{"compound": "AlN(10-10) fully covered with Al–NH2 and N–H groups (one adsorbate per top-layer Al or N)", "system": "band of the Al-N stretch of NH2 bonded to Al and Hf (mixed with the motion of the slab's own bonds; one mode per cell) at the reacting site after the step N-H* + Hf(NMe2)4 → N-Hf(NMe2)3* + HNMe2, simulation cell of 0.9 nm²", "method": "r2SCAN+rVV10", "remark": "noisy force constants; the product may have lower forms", "harmonic wavenumber [1/cm]": 690}
{"compound": "hydroxylated alpha-Al2O3 (0001) carrying 15.3 × 10¹⁴ bridging OH/cm²", "system": "band of the bend of CH bonded to two C and Hf (the 2nd highest in wavenumber of 8 such; one mode per cell) at the reacting site after the step O-H* + Hf(MeCp)2Me(OMe) → O-Hf(MeCp)2(OMe)* + CH4, simulation cell of 1.4 nm²", "method": "r2SCAN+rVV10", "remark": "such values missed their lab check in r2SCAN+rVV10; the product may have lower forms", "harmonic wavenumber [1/cm]": 1259, "harmonic band position after H → D exchange [1/cm]": 999}
{"compound": "Si", "system": "oxygen–aluminum defect pair (O_i–Al_Si), charge +1, C2v symmetry, local vibrational mode: the highest of 3, shared by the defect's O and Al", "method": "r²SCAN", "harmonic wavenumber [1/cm]": 661, "harmonic wavenumber for a supercell of 64 lattice sites with single-k-point sampling [1/cm]": 664, "¹⁸O-labelled mode wavenumber in the harmonic approximation (label replacing the ¹⁶O of the defect) [1/cm]": 637}
{"compound": "bixbyite In2O3", "space_group": "Ia-3, #206", "system": "interstitial nitrogen, charge +2, C1 symmetry, local vibrational mode: the highest of 3", "method": "r²SCAN", "remark": "its lab check passed, but had no case like this", "harmonic wavenumber [1/cm]": 1141, "harmonic vibrational frequency with the defect's ¹⁴N replaced by ¹⁵N [1/cm]": 1117}
{"compound": "H-passivated Ge(100)-2×1 surface made up of H–Ge–Ge–H dimers", "system": "band of the antisymmetric C-H stretch of CH3 bonded to N (the lower in wavenumber of 2 such; 9 modes per cell) at the reacting site after the step Ge-H* + Hf(NMe2)4 → Ge-Hf(NMe2)3* + HNMe2, simulation cell of 1.3 nm²", "method": "rev-vdW-DF2", "remark": "the product may have lower forms", "harmonic band position averaged over modes with intensities as weights [1/cm]": 2908}
{"compound": "α-cristobalite SiO2(101) with 4.9 single silanols per nm²", "system": "band of the Hf-O stretch of OH bonded to Hf (one mode per cell) at the reacting site before the step Hf-O-H* + SiH3(NiPr2) → Hf-O-SiH3* + HNiPr2 (earlier: HfCl4 binds at O-H and loses Cl as HCl, then H2O replaces the grafted group's Cl with OH, releasing HCl (three times)), 1.6 nm² cell", "method": "PBEsol", "remark": "such values missed their lab check in r2SCAN+rVV10; less sure, as it couples to atoms that were held", "harmonic wavenumber [1/cm]": 700}
{"compound": "gaseous Si(NH2)", "system": "name: amidosilicon", "method": "ωB97X-D3(BJ)", "harmonic vibrational wavenumber (mode 1 of 6, in increasing order) [1/cm]": 576, "harmonic vibrational wavenumber (mode 2 of 6, in increasing order) [1/cm]": 735, "harmonic vibrational wavenumber (mode 3 of 6, in increasing order) [1/cm]": 880, "harmonic vibrational wavenumber (mode 4 of 6, in increasing order) [1/cm]": 1589, "harmonic vibrational wavenumber (mode 5 of 6, in increasing order) [1/cm]": 3565, "harmonic vibrational wavenumber (mode 6 of 6, in increasing order) [1/cm]": 3652}
{"compound": "hydroxylated monoclinic HfO2(-111) with terminal and bridging OH densities of 2.3 and 2.3 nm⁻² respectively", "system": "band of the C-O stretch of CO bonded to Mo (the lower in wavenumber of 2 such; 2 modes per cell) at the reacting site after the step Mo(CO)6 → Mo(CO)5* + CO, simulation cell of 1.3 nm²", "method": "rev-vdW-DF2", "remark": "such values missed their lab check in r2SCAN+rVV10; the product may have lower forms", "harmonic band position averaged over modes with intensities as weights [1/cm]": 1986}
{"compound": "monoclinic ZrO2", "system": "hydrogen–yttrium defect pair (H_i–Y_Zr), charge 0, C1 symmetry, local vibrational mode: the 2nd highest of 2, a bend or wag of H across its bond to O", "method": "HSE06 at r2SCAN's lattice", "harmonic wavenumber [1/cm]": 903}
{"compound": "GaN", "system": "fluorine–boron defect pair (F_N–B_Ga), charge 0, C3v symmetry, local vibrational mode: the highest of 5", "method": "r²SCAN", "harmonic wavenumber [1/cm]": 925, "harmonic vibrational frequency with the defect's ¹¹B replaced by ¹⁰B [1/cm]": 961}
{"compound": "(0001)-oriented β-Si3N4 with 6.0 NH2 and 6.0 NH surface species per nm²", "system": "gain peak (mostly the scissor of NH2 bonded to Si) in the infrared difference spectrum (after less before, reacting groups only, field normal to the surface, 20 cm-1 line width) of the step N-H* + SiMe3Cl → N-SiMe2Cl* + CH4, simulation cell of 1.5 nm²", "method": "r2SCAN+rVV10", "remark": "such values missed their lab check in r2SCAN+rVV10; the product may have lower forms", "harmonic wavenumber [1/cm]": 1548}
{"compound": "4H-SiC", "space_group": "P6_3mc, #186", "system": "carbon–carbon defect pair (C_Si–C_Si), 4H polytype, charge +2, C1 symmetry, local vibrational mode: the 3rd highest of 4 found about its light atoms", "method": "PBEsol at r2SCAN's lattice", "remark": "the structure may be metastable in r2SCAN; the structure changed as it relaxed; further local modes may be missing; may lie within the host's longitudinal optical band", "harmonic wavenumber [1/cm]": 1011}